Simulation summary

the intermediate in the aqueous oxidation of the Si-Ge bond of SiH3-GeH3 (a cluster model of SiGe) by H2O2 with F⁻ (3 further explicit waters, etchant at 1 mol/L, its parts already together, multistep oxidation; at this point: adduct) was studied in ωB97M-V/SMD//B3LYP-D4, where its Si-Ge Wiberg bond order (bond to the leaving group) equals 0.77, its intrinsic atomic orbital charge on the central Si equals 0.67 e, its intrinsic atomic orbital charge on the leaving Ge equals 0.02 e and its Si-O Wiberg bond order (new bond) equals 0.36.